Simulation summary

FInO3Se(100) surface in P-1, No. 2, 8.2 Å thin film / r²SCAN / electron affinity: 4.23 eV
AlCoNb(010) surface in Pnma, No. 62, 7.7 Å thin film / HSE06 / calculated energy band gap: 0.00 eV
Ag2CoAlF7 in Imma, O substituting for F (next to 2 Co), 1 in 28 / PBEsol+DMFT / maximum long-time d-shell magnetic moment in the paramagnetic phase: 2.931 Bohr magnetons / largest unscreened (instantaneous) d-shell local moment: 2.943 Bohr magnetons
Ba3MnSb2O9 in P-3m1, Bi substituting for Sb, 1 in 4 / PBEsol / near-Fermi-level density of states (DOS, window half-width ≈ 0.4 eV): 0.097 states/eV per atom / spin polarisation in the vicinity of the Fermi level: 62.08 % / total spin moment ms of the cell: 7.59 Bohr magnetons / maximum site-projected spin moment: 3.851 Bohr magnetons
RbLiTeCl6 in P312, (11-20) surface, 9.9 Å film / optB88-vdW / IP: 6.48 eV
Ba2F4O3W in Cc, No. 9, hydrogen dopant on an oxygen site (site 2 of 3), 1 of 12 replaced / HSE06 / substitution energy E_sub: 3.91 eV
AgLa3O6(110) surface in P2/m, No. 10, 6.4 Å thin film / r²SCAN+D3(BJ)-ATM (remark: doubtful: it includes the strain energy of another functional's geometry) / E_surf: 0.87 J/m²
Cl4Pt2STe in P1, No. 1 / r²SCAN+rVV10 / V/N: 23.8 A^3/atom